PBEsol predicts that Li8ZrO6 in R-3 (+5.4% shear strain between [11-20] and [1-100]) has a nearest-neighbor distance averaged over all atoms of 1.924 Å, a minimum first-shell coordination distance d_min of Li of 1.851 Å and a d_max from Li to its first coordination shell of 2.656 Å.